Simulation summary

- the gas-phase dissociative ionization e⁻ + NH2Cl → NHCl⁺ + H + 2 e⁻: B2GP-PLYP-D3(BJ)//ωB97X-D3(BJ) (remark: not checked against measurements; a ground state's spin is unsure) thermodynamic threshold (T = 0 K) 14.22 eV
- gas-phase dissociative ionization e⁻ + TeMe(CF3) → TeMe + CF3⁺ + 2 e⁻: ωB97M-V//ωB97X-D3(BJ) (remark: not checked against measurements) thermodynamic threshold (T = 0 K) 11.18 eV
- gas-phase ion-pair formation e⁻ + Al(vinyl)Cl → Al(vinyl)⁺ + Cl⁻ + e⁻: r2SCAN-D4//ωB97X-D3(BJ) (remark: not checked against measurements) thermodynamic threshold (T = 0 K) 7.92 eV
- gas-phase dissociative electron attachment e⁻ + GeCl2(OiPr) → GeCl2⁻ + OiPr: PBE0-D3(BJ)//ωB97X-D3(BJ) (remark: not checked against measurements) thermodynamic threshold (T = 0 K) 0.25 eV
- the gas-phase dissociative electron attachment e⁻ + CF3CH=CHF → CF3CCHF⁻ + H, parent molecule: (E)-1,3,3,3-tetrafluoropropene: PBE0-D3(BJ)//ωB97X-D3(BJ) (remark: not checked against measurements) thermodynamic threshold (T = 0 K) 2.33 eV
- dissociative electron capture by gaseous WF(NH2) to give W(NH2)⁻ and atomic fluorine: r2SCAN-D4//ωB97X-D3(BJ) (remark: not checked against measurements; a ground state's spin is unsure) thermodynamic threshold (T = 0 K) 5.43 eV
- gas-phase electron–HfCl(NH2)2 collision process yielding the Hf(NH2)2⁺ fragment ion, a neutral Cl atom and 2 free electrons: B2GP-PLYP-D3(BJ)//ωB97X-D3(BJ) (remark: not checked against measurements) thermodynamic threshold (T = 0 K) 11.47 eV
- dissociative electron capture by gaseous BCl2(O2CH) to give BCl(O2CH)⁻ and atomic chlorine: CCSD(T)//ωB97X-D3(BJ) (remark: not checked against measurements) thermodynamic threshold (T = 0 K) 3.05 eV
- dissociation of an isolated C6F14 molecule into CF3CFCF2CF2CF2CF3 and F⁻ upon capture of a free electron, parent molecule: perfluorohexane: ωB97M-V//ωB97X-D3(BJ) (remark: not checked against measurements) thermodynamic threshold (T = 0 K) 1.57 eV
- gas-phase DEA pathway of TiCl2(OH)2 with TiCl2(OH)⁻ as the ionic fragment and OH as the neutral fragment: ωB97M-V//ωB97X-D3(BJ) (remark: not checked against measurements; unsure, as CCSD(T) disagrees; a structure keeps a stray imaginary mode) thermodynamic threshold (T = 0 K) 2.75 eV
- gas-phase dissociative electron attachment e⁻ + Ti(NHMe)(OMe)3 → Ti(NHMe)(OMe)2 + OCH3⁻: B2GP-PLYP-D3(BJ)//ωB97X-D3(BJ) (remark: not checked against measurements) thermodynamic threshold (T = 0 K) 2.72 eV
- gas-phase dissociative electron attachment e⁻ + SeMe(CF3) → SeMe⁻ + CF3: r2SCAN-D4//ωB97X-D3(BJ) (remark: not checked against measurements) thermodynamic threshold (T = 0 K) 0.95 eV